First-principles data

| Formula | Symmetry | Case | Functional | Result |
|---|---|---|---|---|
| MoBeSi | P4/nmm | - | r2SCAN | formation energy 0.18 eV per atom |
| Na₂RbBN₂ | I4/mmm | - | r2SCAN | volume 15.7 Å³ per atom |
| Ga₃ScO₃N₂ | P6₃/mmc | temperature: 300, grain: 20 | Boltzmann equation in PET-MAD, on a structure that the potential relaxed and DFT didn't | mean lattice thermal conductivity at 300 K by the Boltzmann equation in a learned potential 24.27 W/(m K); lattice thermal conductivity in its best direction at 300 K by the Boltzmann equation in a learned potential 28.33 W/(m K); lattice thermal conductivity in its worst direction at 300 K by the Boltzmann equation in a learned potential 16.15 W/(m K); ratio of the best direction's lattice thermal conductivity to the worst's at 300 K by the Boltzmann equation in a learned potential 1.75; mean lattice thermal conductivity with one isotope of each element at 300 K by the Boltzmann equation in a learned potential 24.91 W/(m K); mean width of the phonons, as a share of their frequency, at 300 K by the Boltzmann equation in a learned potential 1.5 % |
| IrTlCs₂Br₆ | P3̄m1 | - | r2SCAN | density 4.66 g/cm³; energy above competing phases 12 meV/atom; cohesive energy 3.05 eV/atom |
| InTlPd₃Se₂ | R3̄m | - | anisotropic Eliashberg theory in PBEsol | superconducting temperature by anisotropic Eliashberg theory 0.3 K |
| Cu₂SrO₂ | I4₁/amd | - | r2SCAN+rVV10 | net magnetic moment 0.00 μB per atom |
| Al₂Ca₃Ge₂ | Immm | - | phonons alone in r2SCAN, at 300 K | mean free path of electrons at 300 K in r2SCAN 8.4 nm |
| TiLi₂Br₆ | P3̄1m | gap: G0W0 | the Bethe-Salpeter equation (on r2SCAN's bands) | binding energy of the lowest singlet exciton by the Bethe-Salpeter equation 0.906 eV; separation of the first bright exciton from the lowest singlet 79 meV; total oscillator strength of the first bright exciton 0.22 per nm³; best-polarised oscillator strength of the first bright exciton 0.7 per nm³; height of the lowest singlet exciton above the lowest triplet 161.4 meV |
| AlY₂Si₃ | P6/mmm | - | anisotropic Eliashberg theory in r2SCAN | superconducting temperature by anisotropic Eliashberg theory in r2SCAN 4.7 K |
| Zn₂SeCl₂ | I4̄m2 | - | r2SCAN+rVV10, averaged at 300 K | mean hole mass 0.86 mₑ |
| Bi₂Mn₂Ba | P3̄m1 | - | r2SCAN | formation energy -0.50 eV per atom |
| WCaP₂ | P6₃/mmc | - | r2SCAN+rVV10 | formation energy -0.80 eV per atom |